N_O defect near the interface between amorphous Al2O3 and the amorphous InGaZnO4 beneath it, 0.2 Å into the amorphous InGaZnO4 from interface 1 by HISS (remark: one site in one model; a metastable level in HSE06; includes a wider rearrangement of the stack; the same calculation in HSE06 missed its lab check) => E(+4/+3) − E_V, with E_V of amorphous InGaZnO4 2.51 eV, E(+3/+2) − E_V, with E_V of amorphous InGaZnO4 1.92 eV
amorphous In-Ga-Zn oxide (In:Ga:Zn = 3:2:1), Ga atom (bonded to 5 O; 2.80 Å from the defect) at interstitial H (charge -1; as a hydroxyl; nearest metals Zn at 2.3 Å, Ga at 2.5 Å, In at 2.7 Å, In at 2.7 Å and In at 2.7 Å) by LAK on r²SCAN geometries (remark: such values missed their lab check; a learned potential made the glass; it may ionize in a larger cell; metals trap two of the electrons, and in HSE06 such forms are almost never as stable as charge +1; includes a lasting rearrangement of the glass) => C_Q (e²qQ/h) of ⁷¹Ga 16.4 MHz
cubic W (tungsten) [Im-3m, cubic], freestanding 1.75 nm thick membrane with (100) surface orientation, made, 11 atomic layers, 300 K, current along [001] by RPBE on rescaled r²SCAN geometries (remark: not checked against measurements) => conductance per unit width in the ballistic limit 15.9 G₀/nm, area-specific ballistic conductance G_bal/A 0.699 ×10¹⁵ S/m², specific ballistic conductance (G/A) divided by its bulk value 0.776, bulk-normalized conductivity (CRTA, same τ as bulk) 0.386
Al3Ir [P63/mmc], randomly placed Al vacancies, 6.2 per 100 lattice sites, or 8% of the Al sites by PBEsol (remark: the perfect host distorts too) => crystal density 7.40 g/cm^3, volume change relative to the perfect crystal with the same number of lattice sites (uncertainty at least 0.5 percentage points) -1.9 %
hydroxylated monoclinic HfO2(001) with 7.6 bridging OH/nm², reaction O-H* + Sn(NMe2)4 → O-Sn(NMe2)3* + HNMe2 (first ligand exchange), 1.06 nm² cell by rev-vdW-DF2//r²SCAN+rVV10 (remark: r2SCAN+rVV10 missed its lab check on barriers; a barrierless path may exist) => overall barrier height, largest energy difference between any state and a later, higher one, counting desorption 0.57 eV
gaseous Ta(NH2), name: amidotantalum by ωB97M-V//ωB97X-D3(BJ) (remark: a ground state's spin is unsure; not a one-electron transition, so may not be a spectrum's first strong band) => E(cation, optimized) − E(cation, neutral geometry) -0.05 eV
a-Si3N4 with 4.3 NH2/nm² and 4.3 NH/nm², intact adsorbed Cl2, coverage 0.86 per nm² by r²SCAN on r²SCAN+rVV10 geometries (remark: one small patch, and a learned potential made the glass; the surface is metastable, as it has a lower form) => vacuum level (VL) shift due to the adsorbate, referenced to the adsorbate-free surface 0.88 eV
gas-phase dissociation Ni(EtCp)F → NiF + EtCp by r²SCAN-D4//ωB97X-D3(BJ) (remark: not checked against measurements; an electronic state is unsure) => BDE(0 K) 3.85 eV
pair of neutral Be and Zn atoms in vacuum, lowest electronic state found, head-on collision, by centre-of-mass energy by scalar-relativistic MP2 (remark: not checked against measurements) => r_min(E = 3 eV) 1.648 Å, r_min(E = 10 eV) 1.263 Å, r_min(E = 30 eV) 0.949 Å, r_min(E = 100 eV) 0.682 Å, r_min(E = 300 eV) 0.4846 Å, r_min(E = 1000 eV) 0.2984 Å
bond-breaking step that turns adsorbed AlH(CH3)2 into adsorbed Al(CH3)2 plus hydrogen adatom on Al/Sc-terminated Al3Sc(111) by optB88-vdW//rev-vdW-DF2 (remark: this method puts whole depositions too far uphill) => reaction energy at infinite separation of the adsorbed species -0.31 eV
NH3(ad) + O(ad) → NH2(ad) + OH(ad) on IrSi(011) (Si termination, b < a < c) by harmonic transition-state theory on optB88-vdW//rev-vdW-DF2 (remark: the same calculation in rev-vdW-DF2 missed its lab check on barriers; the saddle is mainly another motion than the bond's breaking) => log10 of the reverse rate constant in s⁻¹ at 300 °C, per site at unit coverages 2.3
Mo(CH2CHCH2)Cp(CO)2 adsorbed on Mo(321) by RPBE//rev-vdW-DF2 (remark: the same calculation in rev-vdW-DF2 missed its lab check on binding energies; some starts fell apart, so it may be short-lived) => harmonic Gibbs free energy of adsorption at 10 Pa and 200 °C -0.97 eV, harmonic Gibbs free energy of adsorption at 10 Pa and 300 °C -0.62 eV, harmonic Gibbs free energy of adsorption at 10 Pa and 400 °C -0.28 eV
the aqueous reaction H2O + GeH2(GeH3)2 → GeH4 + GeH2(OH)(GeH3), undissociated molecules at 1 mol/L in pure water, no explicit solvent by LC-ωPBE-D3(BJ)/SMD//B3LYP-D4 (remark: checked against only a few measurements) => Gibbs free energy change for the reaction at 25 °C 12.8 kJ mol⁻¹
wurtzite-structure GaN with 50% of its cation sites occupied by Sc, (0001) film at -3% biaxial strain, one quasi-random Ga24Sc24N48 cell, uniform polarization reversal through the layered hexagonal structure by LDA (remark: not checked against measurements) => ferroelectric switching barrier 336.1 meV per formula unit, total energy change on polarization reversal with the dopant configuration frozen 0.7 meV per formula unit
hcp magnesium by r²SCAN + SOC (remark: not checked against measurements) => total Fermi surface area, summed over both spins 29.2 Å⁻², average Fermi velocity 11.7 ×10⁵ m/s, Fermi-level DOS per atom 0.377 states/(eV atom)
amorphous In-Ga-Zn oxide (In:Ga:Zn = 3:1:1), H atom (neighbours In at 1.84 Å (which has 5 O), In at 1.96 Å (4 O); nearest O at 2.79 and 2.80 Å) at an O vacancy holding one H (charge 0; as H on metal; the missing O was bonded to 3 In; nearest metals In at 2.0 Å, In at 2.1 Å, In at 2.1 Å, Ga at 3.5 Å and In at 3.8 Å) by r2SCAN (remark: a learned potential made the glass; it may ionize in a larger cell; this form is never the stable one in HSE06) => l = 0 component of the spin population in the atom's PAW augmentation sphere 0.025 electrons